Computed values

amorphous Ga-Zn oxide (Ga:Zn = 1:5), O atom (bonded to 4 Zn; 3.60 Å from the defect) at interstitial H (charge -1; as H on metal; nearest metals Zn at 1.6 Å, Ga at 1.7 Å, Ga at 3.1 Å, Zn at 3.2 Å and Zn at 3.4 Å)
functional: r²SCAN
remark: such values missed their lab check; a learned potential made the glass; usually not the lowest form at this charge
¹⁷O quadrupole coupling C_Q (eQV_zz/h): -2.36 MHz
η_Q: 0.20